## free-standing (011) slab of polar orthorhombic (Pca21) ZrO2 with 10 cation layers, polar axis c, bare, faces named by its polarization as cut
one-shot HSE06 on r²SCAN+rVV10 orbitals and geometries results
remark: not checked against measurements
E(parent bulk) − E(monoclinic P21/c bulk): 62.4 meV per cation

## a free-standing (101) film of 3 cation layers cut from non-polar orthorhombic (Pbcn) Hf0.5Zr0.5O2, indexed on a 4.9 × 5.7 × 5.2 Å cell, Hf and Zr in alternate planes, bare
PBEsol on r²SCAN+rVV10 geometries results
remark: not checked against measurements
E(parent bulk) − E(monoclinic P21/c bulk): 146.2 meV per cation

## unsupported (101) thin film of polar orthorhombic HfO2 (space group Pmn21) with a thickness of 6 metal-atom layers, indexed on a 3.4 × 5.1 × 3.8 Å cell, with 1 × (F⁻ added on the positive face and O replaced by F on the negative face) per 26 Å² cell
r²SCAN on r²SCAN+rVV10 geometries results
remark: not checked against measurements
E(parent bulk) − E(monoclinic P21/c bulk): 125.0 meV per cation